Computed values

Calculations on CsAlS2 in Immm (under an applied pressure of 8 GPa) with HSE yield an atomic volume of 24 A^3/atom.
With MACE-MPA-0 (machine-learned potential), we obtain for Sc4SbTe2Se in I4/mmm a formation energy from the elements of -1.2 eV atom⁻¹.
Calculations on Li2PdIn in F-43m with GGA-PBEsol yield a K0 of 68 GPa.
With TASK, we obtain for C2H12N12O4 in C2/c (at 1 GPa) a me* of 7.04 m_0.
With SCAN+rVV10, we obtain for Pb4SnSeTe4 in I4/mmm a hole conductivity effective mass (directional harmonic mean) of 0.085 m_0.
Calculations on Fe5Co2Ni in I4/mmm (-2% biaxial strain in the (001) plane) with EAM (force field) yield an E_strain of 3.582 meV per atom and an average in-plane normal stress (+ tensile, − compressive) of -2.414 GPa.
Calculations on Pd7Ge in Fm-3m (under biaxial strain of -1.2% in the (001) plane) with r²SCAN yield a calculated density of 11.46 g/cc, a mean NN distance of 2.728 Å, a shortest center-to-vertex distance in the Ge coordination polyhedron of 2.728 Å, a maximum first-shell bond length around germanium of 2.771 Å and an out-of-plane strain ε⊥ for the (001) orientation of 1.915 %.
With r²SCAN, we obtain for PdCo2PtGe2 in Amm2 (at 3 GPa) a N(E) within ~0.4 eV of EF of 0.432 states/eV per atom and a highest spin magnetic moment among all atomic sites of 1.712 μ_B.
Calculations on ScNi7O12 in Im-3 with N12 yield a N(E) within ~0.4 eV of EF of 0.664 states/eV per atom and a highest spin magnetic moment among all atomic sites of 0.002 μ_B.
With LDA, we obtain for BaSrO2 in P4/mmm a K0 of 93 GPa.
With PBEsol+D3(BJ), we obtain for demicheleite-(Br) (bismuth sulfobromide) (remark: doubtful) a hole conductivity effective mass (directional harmonic mean) of 0.848 m_0.
Calculations on NOBrF4 in I4cm (at 1 GPa) with r²SCAN+D3(BJ) yield an atomic volume of 14 A^3/atom.
Calculations on TiMnCoGa in F-43m (-0.8% biaxial strain in the (001) plane) with r²SCAN (remark: doubtful) yield an atomic volume of 13 A^3/atom.
With rSCAN, we obtain for Ta2MoOs in Fm-3m an atomic volume of 16 A^3/atom.
Calculations on Y2STeH2 in P-3m1 with r²SCAN yield an atomic volume of 17 A^3/atom.
With r²SCAN-L, we obtain for V2CrS4Se2 in P3m1 (under biaxial strain of +2.25% in the (0001) plane) a magnetic moment per atom of 0.2 μB per atom.